At the DFT (r2SCAN) level, ScZr3 (space group P6_3/mmc, no. 194) shows a magnetization M of 0.00 μB per atom.